Simulation summary

Within DFT-LDA, SrHfO3 perovskite with 2 Ga on Hf sites and 1 oxygen vacancy per 8 f.u. (lowest arrangement found, stress-free, space group Amm2, pseudocubic axes a ≤ b ≤ c) (remark: the same calculation in PBEsol on the r2SCAN+rVV10 structure missed its lab check; its symmetry isn't settled) is found to have an ion-clamped dielectric constant in the a direction of 4.42, a clamped-ion permittivity along the b axis of 4.42 and an ε_∞ along c of 4.29.

perovskite SrTiO3 with 3 Ba for Sr in 4 formula units (lowest arrangement found, (001) film at +1% biaxial strain, space group Pmm2, pseudocubic axes a ≤ b) was studied in DFT (PBEsol) (remark: the same calculation in PBEsol on the r2SCAN+rVV10 structure missed its lab check; for one orientation of the dopants), where its ion-clamped dielectric constant in the a direction equals 5.81, its clamped-ion permittivity along the b axis equals 5.81 and its ε_∞ along c equals 6.28.

rutile TiO2 with 2 O replaced by N, plus 1 O vacancy, per 8 formula units (lowest arrangement found, stress-free, space group Imm2, the ideal rutile cell's axes a ≤ b) was studied in DFT (PBEsol) (remark: the same calculation in PBEsol on the r2SCAN+rVV10 structure missed its lab check), where its ion-clamped dielectric constant in the a direction equals 6.89, its clamped-ion permittivity along the b axis equals 6.89 and its ε_∞ along c equals 8.39.

Within DFT-LDA, anatase TiO2 with 2 La for Ti and 2 F for O in 8 formula units (lowest arrangement found, stress-free, space group P-1, the ideal anatase cell's axes a ≤ b) (remark: the same calculation in PBEsol on the r2SCAN+rVV10 structure missed its lab check; the anatase cell is partly reconstructed) is found to have an ion-clamped dielectric constant in the a direction of 5.15, a clamped-ion permittivity along the b axis of 5.66 and an ε_∞ along c of 5.48.